DFT results

## 4H-SiC, P63mc before relaxation
non-SCC DFTB (tight binding) results
energy relative to the P3m1 structure: 1.25 meV/atom